Simulation summary

Crystal	System	Functional	Remark	Log10 of the uptake rate on Mo(110) over that on SiOCH (150 °C)	Log10 of the uptake rate on Mo(110) over that on SiOCH (250 °C)	Log10 of the uptake rate on Mo(110) over that on SiOCH (350 °C)
bare Mo(110) versus methylated amorphous SiO2 (a model of SiOCH), with 2.8 Si-CH3 and 1.4 OH per nm²	initial uptake of bis(cyclopentadienyl)dihydridomolybdenum with no inhibitor, precursor at 10 Pa	transition-state theory on r2SCAN+rVV10 (no better than guessing on published processes)	this method missed its lab check on sticking probabilities; first steps on ideal surfaces, not a film's selectivity; one patch of a glass that a learned potential made; the slab may have a lower form; this approach missed its lab check on selectivity; uptake on Mo(110) may be too high	17.6	15.4	13.8